First-principles data

transition-state theory on RPBE//r2SCAN+rVV10 run on 2×1-reconstructed Si(001) with all other surface sites terminated by Cl, reaction SiH3Cl(g) → SiH3* + Cl* (dissociative adsorption) at the two atoms of one dimer (bare Si and bare Si), simulation box cross-sectional area: 2.36 nm2 (remark: r2SCAN+rVV10 missed its lab check on barriers) finished: log10 of the reaction rate per free site (s⁻¹) from the gas phase at 1 Torr and 400 °C = -0.5, log10 of the reaction rate per free site (s⁻¹) from the gas phase at 1 Torr and 600 °C = 0.1, log10 of the reaction rate per free site (s⁻¹) from the gas phase at 1 Torr and 800 °C = 0.5, log10 of the reaction rate per free site (s⁻¹) from the gas phase at 1 Torr and 1000 °C = 0.8